[DFT-PBE] wurtzite zinc selenide (P63mc, #186), ε_[0001] = +0.8%, uniaxial: mean transverse strain = -0.177 %
[DFT (r2SCAN)] ordered CdS0.6Se0.4 (R3m, #160), +2% (0001) biaxial strain, out-of-plane dimension fixed: mean distance to the nearest neighbour = 2.595 Å, shortest distance from Cd to its first shell of neighbours = 2.569 Å, longest distance from Cd to its first shell of neighbours = 2.683 Å
[DFT-PBEsol] GePd2 (P63/mmc, #194): density of states within about 0.2 eV of the Fermi level = 0.509 states/eV per atom
[r2SCAN+rVV10] AlAuH4 (Cmmm, #65): volume = 10.8 Å³ per atom